transition-state theory on r2SCAN+rVV10 predicts that the reaction aniline → NHPh* + H* (by N-H scission, opening one of the surface's Si-O bonds) on α-cristobalite SiO2(101) with 4.9 OCH3 per nm² (1.63 nm² cell, gas at 10 Pa) (remark: this method missed its lab check on sticking probabilities; the product can fall back, so it assumes a further step that takes 1 s; with estimated vibrations) has a log10 of the net rate per site in s⁻¹, ignoring competing reactions (150 °C) of -25.2, a log10 of the net rate per site in s⁻¹, ignoring competing reactions (250 °C) of -23.4, a log10 of the net rate per site in s⁻¹, ignoring competing reactions (350 °C) of -22.1 and a log10 of the net rate per site in s⁻¹, ignoring competing reactions (450 °C) of -21.1.
transition-state theory on optB88-vdW//r2SCAN+rVV10 gives the reaction [C4H9N]H* + HfCp(NMe2)3 → [C4H9N]Hf(C5H5)(NMe2)2* + HNMe2 (HfCp(NMe2)3 = (cyclopentadienyl)tris(dimethylamido)hafnium) at a full inhibitor layer of butylamine (bound by BuNH2 → C4H10N* + ½ H2; 6.1 per nm²) on clean (110) facet of W (surface cell area 1.48 nm², p = 10 Pa) (remark: not checked against measurements; from a constrained structure, not a true saddle; the final products' energy is unknown; with estimated vibrations) a log10 of the net rate per site in s⁻¹, ignoring competing reactions (150 °C) of -147.8, a log10 of the net rate per site in s⁻¹, ignoring competing reactions (250 °C) of -120.9 and a log10 of the net rate per site in s⁻¹, ignoring competing reactions (350 °C) of -102.6.
transition-state theory on optB88-vdW//r2SCAN+rVV10 gives the reaction [C2H3O2]* + Hf(MeCp)2Me2 → Me* + [C2H3O2]Hf(MeCp)2Me (Hf(MeCp)2Me2 = dimethylbis(methylcyclopentadienyl)hafnium) at a full inhibitor layer of acetic acid (bound by AcOH + NH2* → C2H3O2* + NH3; 4.3 per nm²) on amorphous Si3N4 with 4.3 NH2 and 4.3 NH per nm² (1.16 nm² cell, gas at 10 Pa) (remark: not checked against measurements; an unconfirmed saddle; its edge-sharing tetrahedra may be unusually reactive; one patch of a glass that a learned potential made; the slab has a lower form; with estimated vibrations) a log10 of the net rate per site in s⁻¹, ignoring competing reactions (150 °C) of -20.1, a log10 of the net rate per site in s⁻¹, ignoring competing reactions (250 °C) of -16.8 and a log10 of the net rate per site in s⁻¹, ignoring competing reactions (350 °C) of -14.7.
transition-state theory on rev-vdW-DF2//r2SCAN+rVV10 gives the reaction Ru(EtCp)2 → C14H17Ru* + H* (by C-H scission; Ru(EtCp)2 = bis(ethylcyclopentadienyl)ruthenium) at a full inhibitor layer of iodoethane (bound by EtI → C2H4* + I* + ½ H2; 2.5 per nm²) on clean (0001) facet of Ru (surface cell area 1.57 nm², p = 10 Pa) (remark: not checked against measurements; assumes that the H is carried off; the inhibitors move aside, over an unknown barrier; with estimated vibrations) a log10 of the net rate per site in s⁻¹, ignoring competing reactions (150 °C) of -5.1, a log10 of the net rate per site in s⁻¹, ignoring competing reactions (250 °C) of -4.5 and a log10 of the net rate per site in s⁻¹, ignoring competing reactions (350 °C) of -4.0.
transition-state theory on ωB97M-V//r2SCAN+rVV10 gives the reaction HfCp(OMe)3 → Hf(C5H5)(OMe)2* + OMe* (HfCp(OMe)3 = (cyclopentadienyl)trimethoxohafnium) on amorphous HfO$_{2}$ surface with an OH density of 6.7 nm⁻² (surface cell area 1.19 nm², p = 10 Pa) (remark: r2SCAN+rVV10 missed its lab check on sticking probabilities; a lower path may exist; one patch of a glass that a learned potential made; the product can fall back, so it assumes a further step that takes 1 s; with estimated vibrations) a log10 of the net rate per site in s⁻¹, ignoring competing reactions (150 °C) of -4.9, a log10 of the net rate per site in s⁻¹, ignoring competing reactions (250 °C) of -3.8, a log10 of the net rate per site in s⁻¹, ignoring competing reactions (350 °C) of -3.1 and a log10 of the net rate per site in s⁻¹, ignoring competing reactions (450 °C) of -3.2.
transition-state theory on rev-vdW-DF2//r2SCAN+rVV10 predicts that the reaction O-[C3H7Cl2Si]* + MoCl5 → O-MoCl4* + [C3H7Cl2Si]Cl at a full inhibitor layer of trichloro(propyl)silane (bound by Si(nPr)Cl3 + H* → SiC3H7Cl2* + HCl; 2.7 per nm²) on amorphous Al$_{2}$O$_{3}$ surface with an OH density of 7.2 nm⁻² (surface cell area 1.11 nm², p = 10 Pa) (remark: not checked against measurements; one patch of a glass that a learned potential made; the slab has a lower form; with estimated vibrations) has a log10 of the net rate per site in s⁻¹, ignoring competing reactions (250 °C) of -11.7, a log10 of the net rate per site in s⁻¹, ignoring competing reactions (400 °C) of -9.6 and a log10 of the net rate per site in s⁻¹, ignoring competing reactions (550 °C) of -8.2.
transition-state theory on rev-vdW-DF2//r2SCAN+rVV10 predicts that the reaction [C4H9S]* + Hf(NMe2)4 → NMe2* + [C4H9S]Hf(NMe2)3 (Hf(NMe2)4 = tetrakis(dimethylamido)hafnium) at a full inhibitor layer of butanethiol (bound by BuSH → C4H9S* + ½ H2; 5.6 per nm²), less one molecule per cell, on bare Cu(110) (1.08 nm² cell, gas at 10 Pa) (remark: not checked against measurements; a higher saddle may lie on the way; a surface atom is drawn up, over an unknown barrier; an inhibitor lifts off the surface, over an unknown barrier; from a constrained structure, not a true saddle; the true top may be higher; with estimated vibrations) has a log10 of the net rate per site in s⁻¹, ignoring competing reactions (150 °C) of -27.1, a log10 of the net rate per site in s⁻¹, ignoring competing reactions (250 °C) of -23.0 and a log10 of the net rate per site in s⁻¹, ignoring competing reactions (350 °C) of -20.1.
transition-state theory on optB88-vdW//r2SCAN+rVV10 predicts that the reaction [C4H9O3P]H* + HfCl4 → [C4H9O3P]HfCl3* + HCl at a full inhibitor layer of butylphosphonic acid (bound by BuPO3H2 + OH* → PC4H10O3* + H2O; 4.7 per nm²) on amorphous Ta2O5 with 4.7 OH per nm² (1.27 nm² cell, gas at 10 Pa) (remark: not checked against measurements; one patch of a glass that a learned potential made; the slab has a lower form; with estimated vibrations) has a log10 of the net rate per site in s⁻¹, ignoring competing reactions (150 °C) of -5.5, a log10 of the net rate per site in s⁻¹, ignoring competing reactions (250 °C) of -4.7 and a log10 of the net rate per site in s⁻¹, ignoring competing reactions (350 °C) of -4.1.
transition-state theory on optB88-vdW//r2SCAN+rVV10 predicts that the reaction O-H* + butanal → O-(butanal·H)* on O-terminated TiN(111) with 1 ML O on the sites of the next N layer and H on 1/3 of the O atoms (surface cell area 0.93 nm², p = 10 Pa) (remark: r2SCAN+rVV10 missed its lab check on sticking probabilities; the product can fall back, so it assumes a further step that takes 1 s) has a log10 of the net rate per site in s⁻¹, ignoring competing reactions (150 °C) of -6.7, a log10 of the net rate per site in s⁻¹, ignoring competing reactions (250 °C) of -8.3, a log10 of the net rate per site in s⁻¹, ignoring competing reactions (350 °C) of -9.3 and a log10 of the net rate per site in s⁻¹, ignoring competing reactions (450 °C) of -10.1.